DFT results

GaSb(110) (F-43m) covered by AlSb(110) (F-43m)
functional: r2SCAN+rVV10 with HSE06 band edges
remark: this method missed its lab check
conduction offset (film less substrate): 0.45 eV
experiment: the interface of GaSb with AlSb: conduction band offset = 0.5 eV (in size, superlattice, photoemission)

Si(110) (Fd-3m) covered by GaP(110) (F-43m)
functional: r2SCAN+rVV10 with HSE06 band edges
remark: this method missed its lab check
conduction offset (film less substrate): 0.71 eV
experiment: the interface of Si with GaP: conduction band offset = 0.33 eV (GaP's edge is the higher, (110) face, amorphous or crystalline Si on GaP(110), photoemission)

F-43m AlAs(110) on Fd-3m Si(110)
functional: HSE06 hybrid DFT
remark: this method missed its lab check
conduction offset (film less substrate): 0.30 eV

ZnSe(110) (F-43m) covered by GaP(110) (F-43m)
functional: r2SCAN+rVV10 with dielectric-dependent hybrid r2SCAN band edges
remark: this method missed its lab check
conduction offset (film less substrate): 0.13 eV